Calculated properties

RbNaO<sub>6</sub> (space group C2/m) | LDA | density of states within about 0.2 eV of the Fermi level: 1.480 states/eV per atom
Cu8Ga (space group I4/mmm) | PBEsol+SOC | density of states within about 0.2 eV of the Fermi level: 0.305 states/eV per atom
Cd<sub>2</sub>SnSiAs<sub>4</sub> (space group I-42m), +1.2% [100] uniaxial strain | GGA-PBEsol | density of states within about 0.2 eV of the Fermi level: 0.106 states/eV per atom | energy relative to the unstrained cell: 0.501 meV/atom | uniaxial stress, positive in tension: 0.526 GPa
A15 Ta<sub>3</sub>Sn | r²SCAN | density of states within about 0.2 eV of the Fermi level: 1.119 states/eV per atom
InGa<sub>3</sub>N<sub>3</sub>As (space group Cm) | HSE | density of states within about 0.2 eV of the Fermi level: 0.024 states/eV per atom
Au<sub>2</sub>CuSn (space group Pm) | LDA | density of states within about 0.2 eV of the Fermi level: 0.325 states/eV per atom
Sn<sub>7</sub>Si (space group R3m), +1.5% biaxial (11-20) strain at constant perpendicular cell length | GGA-PBEsol | density of states within about 0.2 eV of the Fermi level: 0.091 states/eV per atom | energy relative to the unstrained cell: 4.742 meV/atom | mean in-plane stress, positive in tension: 1.477 GPa
Ga2AlBSb4 (space group P3m1), +2% biaxial strain in the (0001) plane | rev-vdW-DF2 | density of states within about 0.2 eV of the Fermi level: 0.060 states/eV per atom | energy relative to the unstrained cell: 8.099 meV/atom | mean in-plane stress, positive in tension: 2.235 GPa